Computed values

r2SCAN+rVV10 predicts that a surface Si atom (bonded to 3 O, and to Br of the adsorbate; 1.5 Å below the adsorbate-free surface's top heavy atom) beside reacted HfBr4 (split into Br3Hf (on O and Si) and Br (on Si)) on dried non-crystalline SiO2 with strained, surface-exposed Si and free OH at an areal density of 1.4 nm⁻² (surface coverage 0.69 nm⁻²) (remark: one small patch, and a learned potential made the glass; the surface is metastable, as it has a lower form; other products may be lower) has a minimum Si–O bond length of 1.63 Å, a largest bonded Si–O distance of 1.65 Å and a silicon–bromine bond distance to the adsorbate of 2.25 Å.